Simulation summary

| formula | case | theory | remark | result |
|---|---|---|---|---|
| low-density amorphous InGaZnO4 (4.75 g/cm³) | Zn atom (neighbours O at 1.80, 1.88 and 2.09 Å; nearest metal Ga at 2.83 Å; 2.53 Å from the defect) at an O vacancy (charge +2; the missing O was bonded to 1 In and 2 Zn; nearest metals In at 2.3 Å, Zn at 2.5 Å, Zn at 2.8 Å, Ga at 3.2 Å and Ga at 3.4 Å) | LAK on r²SCAN geometries | such values missed their lab check; a learned potential made the glass | nuclear quadrupole coupling constant C_Q of ⁶⁷Zn -48.1 MHz; EFG asymmetry parameter η 0.76 |
| amorphous 1:3:6 indium-gallium-zinc oxide | Zn atom (bonded to 5 O; to 4 O without the defect; 2.38 Å from the defect) at interstitial H (charge -1; as a hydroxyl; nearest metals Zn at 2.4 Å, Zn at 2.4 Å, Zn at 2.6 Å, Ga at 2.7 Å and Ga at 2.8 Å) | LAK on r²SCAN geometries | such values missed their lab check; a learned potential made the glass; metals trap two of the electrons, and in HSE06 such forms are almost never as stable as charge +1; includes a lasting rearrangement of the glass | nuclear quadrupole coupling constant C_Q of ⁶⁷Zn -10.7 MHz |
| amorphous 1:1:4 indium-gallium-zinc oxide | Zn atom (bonded to 4 O; to 5 O without the defect; 2.42 Å from the defect) at an O vacancy (charge 0; the missing O was bonded to 2 In and 2 Zn; nearest metals In at 1.8 Å, In at 2.2 Å, Zn at 2.4 Å, Zn at 3.0 Å and Zn at 3.4 Å) | LAK on r²SCAN geometries | such values missed their lab check; a learned potential made the glass; it may ionize in a larger cell; the sign means little, as η is near 1 | nuclear quadrupole coupling constant C_Q of ⁶⁷Zn -14.0 MHz |
| gallium zinc oxide (amorphous, 1 Ga per 2 Zn) | Zn atom (bonded to 3 O at 1.81 to 1.92 Å), quenched structure 1, no defects | r²SCAN with semicore states | such values missed their lab check; a learned potential made the glass | nuclear quadrupole coupling constant C_Q of ⁶⁷Zn 56.2 MHz |
| amorphous In-Ga-Zn oxide (In:Ga:Zn = 5:1:6) | Zn atom (bonded to 4 O; 2.62 Å from the defect) at an O vacancy (charge +2; the missing O was bonded to 1 In, 1 Ga and 2 Zn; nearest metals In at 2.2 Å, Zn at 2.6 Å, Zn at 2.8 Å, Ga at 2.9 Å and Zn at 3.0 Å) | LAK on r²SCAN geometries | such values missed their lab check; a learned potential made the glass; the structure isn't a minimum in HSE06 | nuclear quadrupole coupling constant C_Q of ⁶⁷Zn 40.5 MHz |
| amorphous In-Ga-Zn oxide (In:Ga:Zn = 2:2:1) | Zn atom (bonded to 5 O; 2.95 Å from the defect) at interstitial H (charge -1; as a hydroxyl; nearest metals Zn at 2.5 Å, In at 2.7 Å, In at 2.8 Å, Ga at 2.9 Å and Zn at 2.9 Å) | r2SCAN | such values missed their lab check; a learned potential made the glass; it may ionize in a larger cell; metals trap two of the electrons, and in HSE06 such forms are almost never as stable as charge +1; includes a lasting rearrangement of the glass | nuclear quadrupole coupling constant C_Q of ⁶⁷Zn -26.4 MHz; EFG asymmetry parameter η 0.64 |
| amorphous 4:2:3 indium-gallium-zinc oxide | Zn atom (bonded to 4 O; 3.47 Å from the defect) at an O vacancy holding one H (charge -1; as H on metal; the missing O was bonded to 2 In and 1 Ga; nearest metals In at 1.9 Å, In at 2.1 Å, Ga at 2.9 Å, In at 3.1 Å and Ga at 3.2 Å) | r2SCAN | such values missed their lab check; a learned potential made the glass; it may ionize in a larger cell; metals trap two of the electrons, and in HSE06 such forms are almost never as stable as charge +1; includes a lasting rearrangement of the glass | nuclear quadrupole coupling constant C_Q of ⁶⁷Zn -16.8 MHz; EFG asymmetry parameter η 0.63 |
| amorphous In-Ga-Zn oxide (In:Ga:Zn = 2:1:2) | Zn atom (bonded to 4 O; 3.68 Å from the defect) at an O vacancy (charge 0; the missing O was bonded to 1 In, 1 Ga and 1 Zn; nearest metals Ga at 1.5 Å, Zn at 1.6 Å, In at 2.2 Å, Zn at 3.3 Å and Zn at 3.4 Å) | HSE06 on r²SCAN geometries | such values missed their lab check; a learned potential made the glass | nuclear quadrupole coupling constant C_Q of ⁶⁷Zn -21.8 MHz |